DFT results

Formula  Space group  System  Theory  Remark  Result
SnGa$_8$Fr$_6$  Cm, monoclinic  widely separated impurity pair  r2SCAN  -  pairwise interaction energy ΔE$_{int}$ (positive = repulsive) -0.089 eV
Ca2RhGeSn  C2/m, No. 12  -  HSE06  doubtful: it includes the strain energy of another functional's geometry  enthalpy of formation -0.78 eV/atom
MnRb$_4$Br$_6$  R$\bar{3}$c, rhombohedral  neutral missing rubidium atom (8-fold site), 44-atom supercell  r2SCAN  -  average outward relaxation of the first-neighbor shell around the defect 0.081 angstrom; maximum host-atom displacement 0.260 angstrom
Hf4NbC4N  R-3m  -  PBEsol  -  density of states within about 0.4 eV of the Fermi energy 0.230 states/eV per atom
Ti$_2$HfSb  -  (001)-oriented slab, ≈8-Å-thick layer, indices in the ordered crystal's lattice basis  PBEsol  -  density of states within about 0.2 eV of the Fermi energy 1.370 states/eV per atom
Hg$_6$SSe$_5$  Cm, monoclinic  -  HSEsol  -  calculated occupied-unoccupied gap 0.099 eV
ordered In$_{0.25}$Al$_{0.75}$N  P2$_1$, monoclinic  silicon-for-nitrogen substitution (site 1 of 4), sublattice concentration 1/16  r2SCAN  -  substitution energy E$_{sub}$ 7.06 eV
bromine monochloride  Cmcm, orthorhombic  neutral bromine on the chlorine site, 32-atom supercell  evGW@r2SCAN  -  calculated max. energy gap near E$_F$ 4.541 eV; calculated occupied-unoccupied gap 4.541 eV
Sc$_6$SiSe$_5$  C2/m, monoclinic  (010) face, 5.7 Å thin film  r2SCAN  -  work function φ 2.97 eV
W3Si5C8  Pm  neutral C vacancy (site 6 of 8), 64-atom cell, from the pure elements  r2SCAN  -  energy of formation 2.36 eV
Ti2NbRu3  -  (110) film, about 9 Å thick ({110} on the underlying cubic axes)  PBEsol  -  density of states within about 0.2 eV of the Fermi energy 0.701 states/eV per atom
lead carbonate  R32, rhombohedral  -  r2SCAN  -  hole effective mass (harmonic mean over directions) 2.212 m_e